Compound  Space group  Functional  Result
RbCuCl3  C2/c  r2SCAN+rVV10  bulk modulus 20 GPa
Lu5Rh4Ge10  P4/mbm  r²SCAN  V/N 18.4 Å3/atom